{"compound": "triclinic CoMn2V3P6O24", "space_group": "P1", "method": "r2SCAN+U", "formation enthalpy [eV atom⁻¹]": -2.4}